First-principles data

r²SCAN on r²SCAN+rVV10 geometries gives a surface Al atom (bonded to F and 4 O, and to N of the adsorbate; 1.7 Å below the adsorbate-free surface's top heavy atom) beside intact adsorbed HNMe2 on amorphous Al2O3 with 7.2 F atoms/nm² (coverage 0.90 per nm²) (remark: one small patch, and a learned potential made the glass; the surface is metastable, as it has a lower form) a Bader charge of Al (ground state) of 2.51 e and a Bader charge of Al (with the core hole, counting its charge) of 2.93 e.